First-principles data

We ran ωB97M-V//ωB97X-D3(BJ) on gaseous SiMe(OMe)2 (name: dimethoxo(methyl)silicon) and found that its Si 3p character of the excess-electron orbital in the relaxed anion is 48 %, its Si 3s character of the excess-electron orbital in the relaxed anion is 24 %, its C 2p character of the excess-electron orbital in the relaxed anion is 9 %, its O 2p character of the excess-electron orbital in the relaxed anion is 8 %, its H 1s character of the excess-electron orbital in the relaxed anion is 4 % and its √⟨r²⟩ of the excess-electron orbital at the anion's equilibrium structure is 1.9 Å.
When gaseous SiMe2(tBu) (name: (tert-butyl)dimethylsilicon) is calculated with ωB97M-V//ωB97X-D3(BJ), the Si 3p character of the excess-electron orbital in the relaxed anion is 62 %, the Si 3s character of the excess-electron orbital in the relaxed anion is 18 %, the C 2p character of the excess-electron orbital in the relaxed anion is 8 %, the H 1s character of the excess-electron orbital in the relaxed anion is 7 % and the √⟨r²⟩ of the excess-electron orbital at the anion's equilibrium structure is 1.9 Å.
When gaseous SiMeBr (name: bromo(methyl)silicon) is calculated with ωB97M-V//ωB97X-D3(BJ), the Si 3p character of the excess-electron orbital in the relaxed anion is 88 %, the Br 4p character of the excess-electron orbital in the relaxed anion is 6 % and the √⟨r²⟩ of the excess-electron orbital at the anion's equilibrium structure is 2.0 Å.
We ran ωB97M-V//ωB97X-D3(BJ) on gaseous SiHF2 (name: difluorosilyl radical) and found that its Si 3p character of the excess-electron orbital in the relaxed anion is 47 %, its Si 3s character of the excess-electron orbital in the relaxed anion is 26 %, its H 1s character of the excess-electron orbital in the relaxed anion is 12 %, its F 2p character of the excess-electron orbital in the relaxed anion is 11 % and its √⟨r²⟩ of the excess-electron orbital at the anion's equilibrium structure is 1.7 Å.
When gaseous SiH3(OCH2CF3) (name: (2,2,2-trifluoroethoxy)silane) is calculated with ωB97M-V//ωB97X-D3(BJ) (remark: the ion is at best metastable), the Si 3p character of the excess-electron orbital in the relaxed anion is 57 %, the H 1s character of the excess-electron orbital in the relaxed anion is 12 %, the Si 3s character of the excess-electron orbital in the relaxed anion is 12 %, the O 2p character of the excess-electron orbital in the relaxed anion is 9 %, the contribution from outside the free atoms' occupied shells to the extra electron's orbital in the optimised anion is 7 % and the √⟨r²⟩ of the excess-electron orbital at the anion's equilibrium structure is 2.0 Å.
When gaseous Sn(SiH3)4 (name: tetrakis(silyl)tin) is calculated with ωB97M-V//ωB97X-D3(BJ), the Si 3p character of the excess-electron orbital in the relaxed anion is 36 %, the Sn 5p character of the excess-electron orbital in the relaxed anion is 20 %, the Si 3s character of the excess-electron orbital in the relaxed anion is 15 %, the Sn 5s character of the excess-electron orbital in the relaxed anion is 15 %, the H 1s character of the excess-electron orbital in the relaxed anion is 9 % and the contribution from outside the free atoms' occupied shells to the extra electron's orbital in the optimised anion is 4 %.
When gaseous Si(O)MeCl (name: chloro(methyl)oxosilicon) is calculated with ωB97M-V//ωB97X-D3(BJ), the Si 3p character of the excess-electron orbital in the relaxed anion is 32 %, the Si 3s character of the excess-electron orbital in the relaxed anion is 20 %, the O 2p character of the excess-electron orbital in the relaxed anion is 19 %, the Cl 3p character of the excess-electron orbital in the relaxed anion is 7 %, the C 2p character of the excess-electron orbital in the relaxed anion is 5 % and the contribution from outside the free atoms' occupied shells to the extra electron's orbital in the optimised anion is 10 %.
We ran ωB97M-V//ωB97X-D3(BJ) on gaseous Si(SiMe3)F3 (name: trifluoro(trimethylsilyl)silane) (remark: the ion is at best metastable) and found that its Si 3p character of the excess-electron orbital in the relaxed anion is 47 %, its Si 3s character of the excess-electron orbital in the relaxed anion is 21 %, its F 2p character of the excess-electron orbital in the relaxed anion is 8 %, its C 2p character of the excess-electron orbital in the relaxed anion is 6 %, its contribution from outside the free atoms' occupied shells to the extra electron's orbital in the optimised anion is 13 % and its √⟨r²⟩ of the excess-electron orbital at the anion's equilibrium structure is 2.2 Å.
We ran ωB97M-V//ωB97X-D3(BJ) on gaseous SiBr (name: bromosilylidyne radical) and found that its Si 3p character of the excess-electron orbital in the relaxed anion is 91 %, its Br 4p character of the excess-electron orbital in the relaxed anion is 8 % and its √⟨r²⟩ of the excess-electron orbital at the anion's equilibrium structure is 2.0 Å.
When gaseous SiCl(OEt) (name: chloro(ethoxo)silicon) is calculated with ωB97M-V//ωB97X-D3(BJ), the Si 3p character of the excess-electron orbital in the relaxed anion is 86 %, the Cl 3p character of the excess-electron orbital in the relaxed anion is 5 %, the contribution from outside the free atoms' occupied shells to the extra electron's orbital in the optimised anion is 4 % and the √⟨r²⟩ of the excess-electron orbital at the anion's equilibrium structure is 2.1 Å.
When gaseous SiMe(OSiH3) (name: methyl(siloxo)silicon) is calculated with ωB97M-V//ωB97X-D3(BJ), the Si 3p character of the excess-electron orbital in the relaxed anion is 88 %, the O 2p character of the excess-electron orbital in the relaxed anion is 5 % and the √⟨r²⟩ of the excess-electron orbital at the anion's equilibrium structure is 2.1 Å.
We ran ωB97M-V//ωB97X-D3(BJ) on gaseous Si(nPr)F3 (name: trifluoro(propyl)silane) (remark: the ion is at best metastable) and found that its Si 3p character of the excess-electron orbital in the relaxed anion is 42 %, its Si 3s character of the excess-electron orbital in the relaxed anion is 24 %, its F 2p character of the excess-electron orbital in the relaxed anion is 17 %, its contribution from outside the free atoms' occupied shells to the extra electron's orbital in the optimised anion is 10 % and its √⟨r²⟩ of the excess-electron orbital at the anion's equilibrium structure is 1.9 Å.